| crystal | symmetry | system | theory | remark | result |
|---|---|---|---|---|---|
| Ni6AgS8 | R-3 | point defect S_{i}^0, 30 atoms per supercell | SOGGA | - | DOS near EF (about ±0.4 eV) 0.574 states/eV per atom |
| Au6Ag5In | Immm | - | AM05 | - | DOS near EF (about ±0.4 eV) 0.277 states/eV per atom |
| TiFePt2 | P4/mmm | - | PBEsol | doubtful | DOS near EF (about ±0.4 eV) 0.555 states/eV per atom; spin polarisation in the vicinity of the Fermi level -73.64 %; largest on-site spin moment 2.283 μB |
| Ti9GeTe17 | R3m | - | r2SCAN | - | DOS near EF (about ±0.4 eV) 0.438 states/eV per atom |
| YNi5B2 | Immm | Hf substituting for Y, 1 in 4 | PBEsol | - | DOS near EF (about ±0.4 eV) 0.530 states/eV per atom |
| FeNi5B6 | Amm2 | point defect V_{B}^0 (site 2 of 4), 36 atoms per supercell | r2SCAN | - | DOS near EF (about ±0.4 eV) 0.330 states/eV per atom; spin polarisation in the vicinity of the Fermi level -7.95 %; total spin moment per cell 5.113 μB; largest on-site spin moment 1.681 μB |
| Hf4Ti2Al3C3 | C2/c | - | HSE06 | - | DOS near EF (about ±0.4 eV) 0.269 states/eV per atom |
| Sc2AgGa2 | P4/mbm | - | rev-vdW-DF2 | - | DOS near EF (about ±0.4 eV) 0.657 states/eV per atom |
| Ga8N3P3Sb2 | P1 | O substituting for N (site 3 of 3), 1 in 6 | r2SCAN | - | DOS near EF (about ±0.4 eV) 0.100 states/eV per atom |
| LaAg3Al2 | P6/mmm | point defect Si_{Al}, 1 in every 12 substituted | HSE06 | - | DOS near EF (about ±0.4 eV) 0.461 states/eV per atom |
| Pd12CuIn3 | P4/mmm | - | r2SCAN-L | - | DOS near EF (about ±0.4 eV) 0.786 states/eV per atom |
| La2RhAu3Zn4 | P-4m2 | point defect Rh_{Au}^0 (4-fold site), 30 atoms per supercell | r2SCAN | - | DOS near EF (about ±0.4 eV) 0.539 states/eV per atom |